Calculated properties

[PBEsol] polar orthorhombic ZrO2 with both Si substitution (6.25% of cation sites) and uncompensated O-site vacancies (1.56% of O sites), stress-free, one quasi-random Zr30Si2O63 cell, single domain, axis 1 the long one and 3 along the polarization as counted from fluorite (remark: not checked against measurements): elastic constant C11 = 311 GPa, elastic constant C22 = 351 GPa, elastic constant C33 = 348 GPa, elastic constant C23 = 121 GPa, elastic constant C13 = 104 GPa, elastic constant C12 = 122 GPa
[PBEsol + Boltzmann transport with a constant relaxation time] Nb5Ga13 (space group Cmmm), r2SCAN structure, axes c < a < b (remark: the same calculation in r2SCAN missed its lab check on Hall coefficients for a constant mean free path; so anisotropic that a polycrystal's value can lie far from the mean): ordinary weak-field Hall coefficient at 295 K (negative if electron-like) (field along a) = 2.15 ×10⁻¹⁰ m³/C, ordinary weak-field Hall coefficient at 295 K (negative if electron-like) (field along b) = 8.30 ×10⁻¹⁰ m³/C, ordinary weak-field Hall coefficient at 295 K (negative if electron-like) (field along c) = 4.53 ×10⁻¹⁰ m³/C, ordinary weak-field Hall coefficient at 295 K (negative if electron-like) (averaged over directions) = 5.00 ×10⁻¹⁰ m³/C
[r2SCAN] aluminum and tantalum co-doped Hf0.5Zr0.5O2, monoclinic P21/c polymorph, 3.12% and 3.12% of cation sites respectively, stress-free, one quasi-random Hf15Zr15AlTaO64 cell (remark: not checked against measurements): shortest edge of the pseudocubic cell = 5.118 Å, middle edge of the pseudocubic cell = 5.174 Å, longest edge of the pseudocubic cell = 5.312 Å
[rev-vdW-DF2] the reaction SiCH2CHCH2* → CH2CHCH2* + Si* on Si-terminated IrSi(011) (axes b < a < c) (remark: this method missed its lab check; only an estimate, as no saddle converged): activation barrier from the adsorbed reactant = 0.42 eV
[HSE06] V_In with 2 added H near the a-Al2O3/a-In3GaZn2O8 interface, 2.3 Å into the amorphous In3GaZn2O8 from interface 1 (remark: one site in one model; the defect moves or rebonds away from this site; not checked against measurements): binding energy (positive if bound) relative to 2 free H atoms (charge +1 before and after) = 9.41 eV, binding energy (positive if bound) relative to 2 free H atoms (Fermi level at mid-gap of amorphous In3GaZn2O8) = 9.41 eV
[r²SCAN+rVV10] diffusion of the Al self-interstitial in bulk NiAl (remark: the same calculation in r2SCAN missed its lab check; the defect's lowest form includes an antisite, and might come apart): migration barrier = 0.38 eV
[PBEsol + Landauer transport] the asymmetric 52.2° grain boundary (3 -4 0)/(2 -11 10) (Σ75) in bcc W (remark: the same calculation in r2SCAN missed its lab check): specific resistance = 1.47 fΩ m², mean electron reflection probability (incident from the (3 -4 0) grain) = 56.6 %, mean electron reflection probability (incident from the (2 -11 10) grain) = 57.1 %, Landauer conductance per area = 0.3856 ×10¹⁵ S/m²
[r²SCAN+rVV10] N at the coherent interface of Cu(111) with two sheets of h-BN, one solute atom per 0.66 nm², matched at 1:1 surface cells, rotated by 0°, BN strained by 0.7% and 0.7% (remark: not checked against measurements; an idealized interface, with no sites tried inside the BN): free-surface segregation energy from an interstitial site in bulk Cu (negative if bound) (solute on the Cu fracture surface) = -0.69 eV
[HSE06] α-Al2O3, rhodium replacing aluminum (Rh_Al), net spin 1 μB at charge -3 and 0 μB at charge -4 (remark: one charge is never the lowest (negative U); an unsure charge correction): transition level above valence band (-3/-4) = 7.38 eV, transition level below conduction band (-3/-4) = 0.74 eV
[r²SCAN+rVV10] polar orthorhombic ZrO2 (space group 29) with cation-site Ni at 6.25% and compensating O vacancies on 3.12% of the O sublattice, stress-free, one quasi-random Zr30Ni2O62 cell (remark: not checked against measurements): Hill bulk modulus = 199 GPa, Hill shear modulus = 88 GPa
[r2SCAN] Al0.75Sc0.25N in the zinc blende structure with beryllium occupying 18.8% of the cation sites and compensating vacancies at 6.25% of the nitrogen sites, stress-free, one quasi-random Al27Sc12Be9N45 cell (remark: not checked against measurements): lattice constant a = 4.413 Å
[r²SCAN+rVV10] one Nb atom on free-standing monolayer graphene with a single-hexagon pore of six missing atoms, where it lands: Bader charge of Nb = 1.62 e, shortest Nb-C distance = 2.21 Å
[HSE06 on r²SCAN geometries] amorphous indium-zinc oxide (1:5 In:Zn), O atom (bonded to 4 Zn; 3.23 Å from the defect) at interstitial H (charge -1; as H on metal; nearest metals Zn at 1.6 Å, Zn at 1.7 Å, Zn at 2.7 Å, Zn at 2.7 Å and Zn at 2.8 Å) (remark: such values missed their lab check; a learned potential made the glass; usually not the lowest form at this charge; the sign means little, as η is near 1): quadrupole coupling C_Q of ¹⁷O = 2.23 MHz
[HSE06 on r²SCAN geometries] a-InGaZnO4 (cooling rate 270 K/ps), In atom (bonded to 6 O; 3.83 Å from the defect) at an O vacancy holding one H (charge -1; as H on metal; the missing O was bonded to 2 In and 1 Ga; nearest metals Zn at 1.7 Å, In at 2.0 Å, In at 2.5 Å, Zn at 3.0 Å and Ga at 3.5 Å) (remark: such values missed their lab check, which had only other elements; a learned potential made the glass; it may ionize in a larger cell; metals trap two of the electrons, and in HSE06 such forms are almost never as stable as charge +1): quadrupole coupling C_Q of ¹¹⁵In = 270 MHz
[transition-state theory on optB88-vdW//r²SCAN+rVV10] bare TiN(100) surface, bis(tert-butylimido)bis(dimethylamido)molybdenum adsorbed on a full inhibitor layer of acetylacetone (enol) (bound by Hacac → C5H7O2* + ½ H2; 3.4 per nm²), less one molecule per cell,, 1.78 nm² cell (remark: not checked against measurements; with estimated vibrations): Arrhenius activation energy of molecular desorption (250 °C) = 0.89 eV, log10 of the rate constant of molecular desorption in s⁻¹ (150 °C) = 9.1, log10 of the rate constant of molecular desorption in s⁻¹ (250 °C) = 11.2, log10 of the rate constant of molecular desorption in s⁻¹ (350 °C) = 12.5
[PBEsol ΔSCF on r²SCAN+rVV10 geometries] bare AlN(10-10) surface, Si atom (bonded to H and 3 N) of intact adsorbed SiH(NMe2)3, coverage 1.08 per nm² (remark: not checked against measurements; at best metastable, as a reacted form is lower): core-level Si 2p3/2 binding-energy shift (relative to Si bonded to H and 3 N in gaseous SiH(NMe2)3) = 1.35 eV